DFT results

formula, space group, theory, formation enthalpy [eV per atom]
Ru3Te2, R32, DFT (PBEsol), 0.4